First-principles data

Task: estimate the HSE06 hybrid DFT result for a nanosheet of SbSe3Sr.
Answer: computed bandgap energy 2.2 eV

Task: estimate the PBE+D3(BJ) result for the (10-10) surface of AuCu3Sn4 (P-3m1) (10.8 Å film).
Answer: workfunction 4.2 eV

Q: What does DFT-LDA give for platinum (remark: doubtful)?
A: The electronic DOS in a window of about ±0.4 eV centered on the Fermi energy is 1.515 states/eV per atom.

Task: estimate the DFT (PBEsol) result for neutral Vac_Al (site 3 of 6) in Al3As2Sb (P3m1) (supercell of 48 atoms) (remark: doubtful).
Answer: total spin moment ms of the cell 0.281 Bohr magnetons and largest atomic spin magnetic moment 0.013 Bohr magnetons

Task: estimate the PBEsol0 result for Cd2TeS (P-4m2).
Answer: computed bandgap energy 1.7 eV

Task: estimate the DFT (PBE) result for neutral Pb_Si in Ge2PbSi (Pmn21) (supercell of 32 atoms).
Answer: electronic DOS in a window of about ±0.4 eV centered on the Fermi energy 0.141 states/eV per atom

Task: estimate the SCAN result for a potassium bismuthate(11-20) slab (R-3c) (d_slab = 6.0 Å).
Answer: electron affinity 5.6 eV

Q: What does DFT (PBEsol) give for a NiRu(110) slab (P4/mmm) (d_slab = 5.4 Å)?
A: The electronic DOS in a window of about ±0.2 eV centered on the Fermi energy is 1.618 states/eV per atom.

Q: What does DFT (PBE) give for Cu3Au-type Cu3Pt?
A: The compression modulus is 169 GPa.

Q: What does DFT (PBEsol) give for a GeO4Si(110) slab (C2221) (d_slab = 10.0 Å) (remark: doubtful: the cells may differ in a second way, such as a distortion that only some of them made, so their differences needn't come from the stated change)?
A: The ionisation energy is 8.1 eV.

Q: What does PET-OMAD-S (machine-learned potential) give for a neutral N interstitial in AuSn4 (C2/c) (30-atom cell, from the pure elements)?
A: The formation energy is 1.1 eV.

Task: estimate the DFT (PBEsol) result for Mg2Zn2STe3 (Pmm2).
Answer: mean atomic volume 28 Å^3/atom